Relaxed structures from a DFT study of the C vacancy at the perfect screw dislocation in SiC (F-43m)

They can include metastable forms and reference structures, such as a clean host or a free molecule. Learned potentials proposed many of the starting structures, and made any amorphous part.

The defect in the dipole's cell (C287Si288, charge -2), relaxed in r2SCAN:
575
Lattice="16.3671 -15.1168 1.5399 15.8743 15.1168 -1.5401 0 0 12.3218" pbc="T T T"
Si 23.156 7.862 -0.746
C 10.638 7.198 -0.57
C 21.367 7.26 -0.593
Si 10.643 5.315 -0.521
Si 12.42 7.84 -0.462
Si 19.55 10.419 -0.458
C 14.237 4.709 -0.384
C 19.59 4.749 -0.447
Si 16.016 5.355 -0.381
C 16.002 7.243 -0.41
Si 17.782 7.886 -0.441
C 12.415 9.723 -0.429
C 17.77 9.777 -0.395
Si 14.187 10.371 -0.358
Si 14.268 2.823 -0.277
C 14.168 12.256 -0.241
Si 15.928 12.911 -0.212
C 10.922 -0.39 0.047
Si 23.455 0.13 0.033
Si 31.32 0.308 0.032
C 15.873 14.798 -0.016
Si 4.418 0.368 0.073
Si 25.939 0.353 0.101
C 19.764 -2.815 0.301
Si 10.877 -2.279 0.296
Si 21.548 -2.154 0.34
C 4.373 2.248 0.301
Si 27.71 2.823 0.356
C 9.126 -2.99 0.525
C 25.96 2.233 0.48
Si 6.147 2.87 0.505
Si 9.094 -4.819 0.603
C 6.144 4.755 0.583
C 23.397 -5.334 0.656
Si 24.071 5.332 0.693
C 24.067 7.228 0.741
C 7.284 -5.366 0.843
Si 7.938 5.346 0.812
C 7.942 7.232 0.767
Si 25.18 -4.698 0.9
Si 22.303 2.837 0.943
C 22.281 4.735 0.898
Si 9.734 7.842 0.924
C 25.167 -2.78 0.984
Si 20.468 7.895 0.981
C 20.46 9.791 1.035
Si 5.419 -2.139 1.148
C 8.27 -0.461 1.123
C 9.805 2.146 1.073
C 11.553 4.687 1.064
Si 13.333 5.33 1.13
Si 18.694 5.373 1.1
C 13.322 7.217 1.095
C 18.682 7.265 1.08
Si 15.1 7.862 1.131
Si 11.511 10.357 1.097
C 3.648 -2.802 1.206
Si 26.941 -2.218 1.235
C 20.512 2.232 1.191
Si 11.578 2.799 1.175
C 16.912 4.735 1.166
C 15.088 9.748 1.172
Si 16.862 10.396 1.173
C 15.167 2.195 1.299
Si 16.94 2.846 1.269
C 16.835 12.283 1.291
Si 20.541 0.342 1.407
C 18.776 -0.294 1.518
Si 9.947 0.268 1.461
Si 15.23 0.308 1.501
C 5.316 -0.258 1.581
C 13.473 -0.348 1.552
C 26.892 -0.345 1.56
Si 1.745 0.339 1.557
Si 28.661 0.294 1.593
Si 13.52 -2.233 1.744
C 15.408 -12.92 1.759
Si 17.172 -12.267 1.778
C 17.083 -2.831 1.761
Si 18.855 -2.175 1.771
C 28.621 2.18 1.835
Si 3.474 2.876 1.844
C 17.156 -10.379 1.882
Si 13.586 -9.777 1.924
Si 18.93 -9.733 1.942
Si 15.35 -7.25 1.921
C 15.337 -5.365 1.882
Si 17.113 -4.715 1.877
C 11.754 -2.885 1.851
C 11.817 -10.405 1.993
C 13.575 -7.891 1.959
C 18.926 -7.847 1.966
C 20.703 -5.32 2.01
Si 11.764 -4.771 1.959
C 22.504 -2.804 2.038
Si 8.179 -2.25 2.011
Si 9.985 -7.287 2.125
Si 20.709 -7.204 2.06
C 9.985 -5.405 2.124
Si 22.497 -4.689 2.138
Si 6.996 0.445 2.108
C 7.053 2.308 2.098
Si 24.998 2.822 2.112
C 24.985 4.711 2.178
Si 23.158 7.871 2.332
Si 6.376 -4.7 2.446
C 8.859 4.698 2.427
C 26.101 -5.398 2.463
C 6.384 -2.796 2.542
Si 23.142 0.402 2.487
C 23.193 2.279 2.47
Si 8.86 2.808 2.493
Si 21.377 5.366 2.477
C 10.637 7.206 2.511
C 21.368 7.262 2.482
Si 24.301 -2.23 2.574
C 19.59 4.749 2.628
Si 10.646 5.32 2.559
Si 12.419 7.842 2.618
Si 17.78 7.884 2.639
Si 19.548 10.414 2.622
Si 19.612 2.859 2.725
C 14.232 4.705 2.697
Si 16.013 5.352 2.699
C 15.999 7.241 2.67
C 12.411 9.726 2.651
C 17.767 9.773 2.685
Si 14.185 10.372 2.724
C 27.877 -2.878 2.753
Si 2.724 -2.178 2.813
C 12.481 2.164 2.779
C 17.834 2.224 2.826
Si 14.26 2.816 2.804
C 14.166 12.257 2.843
Si 29.635 -2.229 2.86
Si 15.927 12.912 2.873
C 21.443 -0.27 3.002
Si 12.536 0.282 3.042
Si 17.881 0.336 3.019
C 10.73 -0.374 3.132
C 2.628 -0.294 3.063
C 16.126 -0.319 3.064
C 29.607 -0.343 3.069
Si 31.348 0.31 3.102
Si 4.362 0.359 3.146
C 15.874 14.798 3.074
Si 26.072 0.27 3.192
C 18.076 -12.891 3.296
Si 14.509 -12.293 3.338
C 14.418 -2.862 3.3
Si 16.183 -2.204 3.264
C 14.486 -10.403 3.44
Si 16.258 -9.758 3.432
C 18.015 -5.337 3.445
Si 14.44 -4.747 3.413
C 19.767 -2.802 3.379
Si 10.833 -2.25 3.376
Si 21.547 -2.142 3.432
C 4.372 2.249 3.382
Si 27.7 2.8 3.433
C 19.829 -10.358 3.489
C 16.249 -7.87 3.462
Si 12.672 -7.279 3.516
Si 18.027 -7.224 3.489
C 12.666 -5.395 3.485
Si 19.798 -4.689 3.504
C 24.397 -0.461 3.519
C 25.93 2.155 3.543
Si 10.899 -9.799 3.578
Si 21.608 -9.724 3.627
C 10.893 -7.916 3.623
C 21.607 -7.847 3.634
C 9.044 -2.818 3.601
Si 6.136 2.924 3.596
C 23.405 -5.368 3.742
Si 9.064 -4.744 3.681
C 6.139 4.782 3.67
Si 23.401 -7.244 3.793
Si 24.062 5.341 3.777
C 24.064 7.233 3.821
C 7.279 -5.348 3.924
Si 7.941 5.348 3.896
C 7.944 7.229 3.852
Si 25.215 -4.813 3.985
Si 22.275 2.861 4.047
C 22.268 4.752 3.99
Si 9.737 7.83 4.023
C 25.249 -2.988 4.064
C 11.546 4.679 4.147
Si 20.464 7.893 4.061
C 20.454 9.784 4.116
Si 5.419 -2.16 4.227
C 9.786 2.119 4.177
C 16.912 4.734 4.246
Si 13.33 5.326 4.213
Si 18.692 5.372 4.179
C 13.319 7.215 4.177
C 18.68 7.262 4.16
Si 15.099 7.861 4.213
Si 11.513 10.342 4.192
C 3.646 -2.813 4.286
Si 26.994 -2.277 4.313
C 20.496 2.238 4.27
Si 11.568 2.785 4.264
Si 16.938 2.846 4.348
C 15.087 9.748 4.255
Si 16.862 10.396 4.255
C 15.166 2.195 4.377
C 16.835 12.285 4.374
Si 20.531 0.35 4.489
C 13.47 -0.351 4.6
C 27.043 -0.392 4.597
C 5.256 -0.292 4.639
C 18.762 -0.287 4.589
Si 15.224 0.306 4.563
Si 6.976 0.418 4.626
Si 9.902 0.244 4.72
Si 1.75 0.338 4.651
Si 28.736 0.279 4.661
C 15.419 -12.918 4.84
C 17.081 -2.831 4.842
Si 13.513 -2.237 4.812
Si 17.179 -12.266 4.859
C 11.748 -2.892 4.909
Si 18.851 -2.169 4.852
C 28.623 2.166 4.909
Si 3.474 2.875 4.929
C 17.158 -10.38 4.963
Si 13.58 -9.787 5.006
Si 18.932 -9.734 5.022
C 13.57 -7.898 5.041
C 18.924 -7.851 5.046
Si 15.348 -7.253 5.002
C 15.335 -5.367 4.964
Si 11.761 -4.775 5.027
Si 17.112 -4.716 4.959
C 11.803 -10.425 5.077
Si 20.707 -7.214 5.14
C 20.697 -5.332 5.088
C 22.485 -2.833 5.093
Si 9.982 -7.287 5.188
C 9.981 -5.405 5.174
Si 22.488 -4.713 5.209
C 24.376 -0.472 5.19
C 7.042 2.24 5.157
Si 24.958 2.794 5.187
Si 8.172 -2.3 5.269
C 24.971 4.696 5.251
Si 23.155 7.868 5.415
Si 6.366 -4.713 5.534
Si 24.293 -2.31 5.485
C 8.85 4.691 5.508
C 26.107 -5.419 5.574
C 6.365 -2.823 5.644
C 8.262 -0.47 5.608
C 23.156 2.259 5.557
Si 8.84 2.8 5.573
Si 10.642 5.313 5.645
Si 21.367 5.386 5.561
C 10.637 7.196 5.6
C 21.363 7.27 5.565
C 19.586 4.753 5.711
Si 12.418 7.837 5.704
Si 17.783 7.885 5.72
C 12.411 9.72 5.741
Si 19.551 10.418 5.703
Si 19.605 2.864 5.81
C 14.238 4.709 5.778
Si 16.017 5.354 5.781
C 16.002 7.243 5.752
C 17.77 9.775 5.767
Si 14.183 10.369 5.809
C 27.875 -2.897 5.857
Si 2.727 -2.173 5.896
C 12.502 2.167 5.862
C 17.83 2.224 5.909
Si 14.27 2.822 5.886
C 14.159 12.253 5.932
Si 29.631 -2.237 5.953
Si 15.921 12.909 5.957
C 16.106 -0.32 6.145
C 21.333 -0.321 6.058
Si 26.015 0.232 6.087
Si 12.62 0.281 6.121
Si 17.866 0.336 6.095
Si 23.036 0.441 6.089
C 10.923 -0.389 6.209
C 29.602 -0.353 6.17
C 2.656 -0.288 6.154
Si 31.34 0.306 6.196
Si 4.417 0.367 6.237
C 15.865 14.795 6.159
Si 16.174 -2.206 6.343
C 18.077 -12.891 6.38
Si 14.509 -12.296 6.416
C 14.406 -2.86 6.379
C 14.484 -10.408 6.52
Si 16.257 -9.761 6.512
C 16.246 -7.875 6.542
C 18.01 -5.344 6.525
Si 14.433 -4.747 6.493
C 19.755 -2.819 6.456
Si 10.877 -2.278 6.457
Si 21.53 -2.168 6.501
C 4.373 2.248 6.464
Si 27.68 2.777 6.502
C 19.829 -10.357 6.572
Si 12.664 -7.28 6.597
Si 18.024 -7.228 6.569
C 12.656 -5.392 6.565
Si 19.791 -4.7 6.584
C 25.9 2.118 6.593
Si 10.885 -9.805 6.657
Si 21.607 -9.718 6.718
C 10.881 -7.91 6.702
C 21.607 -7.841 6.719
C 9.126 -2.989 6.686
Si 6.147 2.87 6.667
C 6.143 4.754 6.744
C 23.398 -5.355 6.82
Si 9.094 -4.817 6.765
Si 23.401 -7.237 6.875
Si 24.065 5.341 6.859
C 7.941 7.229 6.931
C 24.066 7.233 6.903
C 7.284 -5.362 7.005
Si 7.938 5.345 6.975
Si 25.188 -4.751 7.061
C 25.176 -2.868 7.119
Si 22.27 2.915 7.138
C 22.263 4.782 7.071
Si 9.729 7.846 7.097
Si 20.469 7.896 7.147
C 9.806 2.147 7.236
C 11.553 4.688 7.229
C 18.684 7.264 7.243
C 20.462 9.792 7.197
Si 5.418 -2.139 7.31
C 8.27 -0.459 7.285
Si 11.579 2.8 7.338
C 16.915 4.734 7.33
Si 13.334 5.33 7.294
Si 18.696 5.373 7.266
C 13.322 7.216 7.26
Si 15.1 7.861 7.294
C 15.088 9.747 7.336
Si 11.5 10.358 7.271
Si 16.862 10.394 7.336
C 3.648 -2.804 7.368
Si 26.945 -2.249 7.39
C 20.5 2.242 7.351
Si 16.944 2.845 7.437
C 15.171 2.195 7.463
C 16.832 12.281 7.455
C 26.883 -0.376 7.648
Si 9.948 0.269 7.623
Si 20.478 0.344 7.577
C 5.315 -0.258 7.744
C 13.475 -0.349 7.716
C 18.736 -0.297 7.673
Si 1.74 0.336 7.726
Si 15.232 0.308 7.668
Si 28.645 0.275 7.729
C 15.413 -12.922 7.921
Si 17.175 -12.268 7.941
C 17.074 -2.837 7.919
Si 13.519 -2.234 7.906
Si 18.842 -2.178 7.931
C 17.155 -10.381 8.044
C 15.332 -5.372 8.042
Si 17.108 -4.72 8.038
C 11.754 -2.886 8.013
C 28.601 2.163 7.985
Si 3.472 2.874 8.006
Si 13.572 -9.796 8.084
Si 18.929 -9.734 8.103
C 13.565 -7.906 8.119
C 18.923 -7.85 8.127
Si 15.343 -7.258 8.082
Si 11.763 -4.772 8.12
C 11.792 -10.441 8.15
Si 20.706 -7.208 8.222
C 20.698 -5.326 8.169
C 22.483 -2.807 8.167
Si 8.18 -2.249 8.173
Si 9.984 -7.287 8.287
C 9.985 -5.405 8.285
Si 22.488 -4.692 8.291
Si 6.996 0.445 8.27
C 7.053 2.309 8.26
Si 24.978 2.795 8.272
C 24.984 4.696 8.327
Si 23.072 0.458 8.502
Si 23.159 7.873 8.497
C 26.089 -5.389 8.644
Si 6.377 -4.699 8.608
C 23.186 2.316 8.633
C 8.859 4.701 8.59
C 6.384 -2.795 8.704
Si 24.281 -2.235 8.65
Si 8.86 2.81 8.655
Si 10.645 5.325 8.723
Si 21.378 5.373 8.662
C 10.634 7.214 8.678
C 21.368 7.267 8.654
C 19.593 4.751 8.797
C 16.001 7.24 8.832
Si 12.418 7.845 8.782
Si 17.782 7.883 8.801
C 12.407 9.729 8.818
C 17.769 9.772 8.846
Si 19.549 10.413 8.784
C 27.843 -2.878 8.936
C 12.484 2.163 8.941
Si 19.623 2.861 8.905
C 14.234 4.704 8.859
Si 16.015 5.351 8.862
Si 14.181 10.373 8.886
Si 2.722 -2.179 8.976
Si 29.606 -2.232 9.033
C 17.845 2.222 8.997
Si 14.262 2.816 8.968
C 14.154 12.259 9.006
Si 15.918 12.911 9.034
C 21.417 -0.258 9.124
C 24.363 -0.517 9.178
C 2.625 -0.295 9.229
C 16.134 -0.319 9.236
C 29.548 -0.348 9.244
Si 12.538 0.281 9.205
Si 17.893 0.332 9.199
C 15.855 14.797 9.236
C 10.732 -0.373 9.294
Si 25.973 0.241 9.316
Si 31.311 0.305 9.272
Si 4.36 0.358 9.309
Si 16.186 -2.206 9.428
C 18.073 -12.893 9.459
Si 14.494 -12.303 9.494
C 14.419 -2.864 9.462
C 19.758 -2.802 9.528
Si 10.835 -2.25 9.538
C 4.371 2.249 9.544
C 14.477 -10.412 9.599
Si 16.252 -9.763 9.592
C 16.243 -7.875 9.623
Si 18.023 -7.227 9.65
C 12.665 -5.399 9.645
C 18.011 -5.341 9.604
Si 14.439 -4.75 9.575
Si 21.538 -2.139 9.573
Si 27.682 2.786 9.589
C 19.827 -10.36 9.651
Si 10.892 -9.81 9.737
Si 12.669 -7.285 9.677
Si 19.794 -4.69 9.663
C 25.918 2.139 9.695
Si 21.607 -9.724 9.789
C 10.891 -7.923 9.781
C 21.605 -7.847 9.796
Si 9.065 -4.744 9.842
C 9.045 -2.818 9.762
Si 6.136 2.926 9.757
C 6.139 4.785 9.831
C 23.394 -5.362 9.897
Si 24.067 5.329 9.94
Si 23.398 -7.237 9.952
C 7.942 7.239 10.012
C 24.066 7.227 9.979
C 7.28 -5.347 10.086
Si 7.941 5.355 10.057
Si 25.184 -4.76 10.161
C 25.174 -2.912 10.243
Si 22.32 2.812 10.247
C 22.282 4.728 10.165
Si 9.731 7.852 10.184
Si 20.465 7.893 10.228
C 9.786 2.12 10.338
C 11.547 4.679 10.307
Si 18.694 5.371 10.346
C 13.32 7.215 10.336
C 18.681 7.262 10.323
C 20.455 9.784 10.28
C 3.648 -2.814 10.446
Si 5.42 -2.16 10.388
C 20.524 2.24 10.446
Si 11.568 2.785 10.424
C 16.914 4.733 10.409
Si 13.331 5.326 10.373
Si 15.1 7.861 10.372
C 15.089 9.748 10.413
Si 11.504 10.361 10.353
Si 16.864 10.397 10.413
Si 26.924 -2.249 10.499
C 15.17 2.195 10.54
Si 16.944 2.844 10.514
C 16.837 12.285 10.53
Si 15.23 0.307 10.729
Si 20.604 0.356 10.682
C 13.474 -0.351 10.764
C 26.895 -0.374 10.807
C 5.257 -0.292 10.8
C 18.808 -0.289 10.765
Si 1.739 0.337 10.812
Si 28.638 0.278 10.845
Si 6.977 0.418 10.786
Si 9.901 0.244 10.88
C 15.402 -12.924 11
Si 17.168 -12.271 11.019
C 17.087 -2.83 11.004
Si 13.516 -2.237 10.974
Si 18.862 -2.169 11.014
C 17.153 -10.384 11.123
C 15.336 -5.368 11.125
Si 17.113 -4.716 11.12
C 11.75 -2.892 11.07
C 28.606 2.172 11.074
Si 3.471 2.875 11.089
C 11.798 -10.434 11.235
Si 13.574 -9.792 11.167
Si 18.927 -9.737 11.182
C 13.568 -7.902 11.202
C 18.919 -7.856 11.206
Si 15.346 -7.255 11.163
C 20.686 -5.342 11.249
Si 11.762 -4.776 11.188
C 22.412 -2.852 11.208
Si 9.983 -7.29 11.349
Si 20.701 -7.216 11.302
C 9.982 -5.407 11.333
C 7.042 2.241 11.317
Si 22.47 -4.704 11.355
Si 8.173 -2.301 11.43
Si 24.987 2.784 11.355
C 24.983 4.694 11.411
Si 24.142 -2.146 11.637
C 26.094 -5.384 11.736
Si 6.367 -4.714 11.696
C 23.243 2.119 11.724
Si 8.84 2.802 11.733
C 8.85 4.694 11.667
Si 21.378 5.368 11.724
C 6.366 -2.824 11.805
C 8.262 -0.47 11.769
C 27.856 -2.878 12.019
C 12.5 2.166 12.021
Si 19.619 2.858 11.975
Si 2.728 -2.173 12.054
Si 29.615 -2.231 12.113
C 17.839 2.222 12.072
C 2.656 -0.288 12.31
C 16.122 -0.318 12.309
C 21.479 -0.299 12.262
C 29.565 -0.346 12.333
Si 12.619 0.281 12.281
Si 17.893 0.333 12.262
C 18.072 -12.892 12.539
C 14.411 -2.857 12.541
Si 16.182 -2.204 12.506
Si 14.496 -12.299 12.576
C 14.482 -10.408 12.68
C 19.828 -10.357 12.732
Si 16.255 -9.761 12.672
C 16.246 -7.874 12.703
Si 18.025 -7.227 12.729
C 12.658 -5.389 12.726
C 18.012 -5.342 12.687
Si 14.436 -4.744 12.655
Si 19.795 -4.696 12.744
Si 10.892 -9.802 12.819
Si 12.667 -7.277 12.758
Si 21.608 -9.715 12.879
C 10.884 -7.906 12.862
C 21.609 -7.837 12.88
Si 23.403 -7.222 13.034
